Computed values

| Crystal | Symmetry | Case | Theory | Result |
|---|---|---|---|---|
| Ga2InAs3 | P3m1 | - | PET-OMat-S (machine-learned potential) | V/N 26 Å^3/atom |
| Al2NiCo | Imm2 | - | PBE | ΔHf -0.6 eV atom⁻¹ |
| TiZrS4 | P-3m1 | under biaxial strain of +3% in the (0001) plane, other dimensions fixed | LDA | E(ε) − E(0) 17.06 meV/atom; average in-plane normal stress (+ tensile, − compressive) 4.617 GPa |
| PdCoRu2 | P4/mmm | - | PW91 | electronic density of states near the Fermi level (within about 0.2 eV) 1.369 states/eV per atom; mean Fermi speed 3.277 10⁵ m/s; spin polarisation in the vicinity of the Fermi level -6.35 %; maximum atom-resolved spin moment 1.163 Bohr magnetons |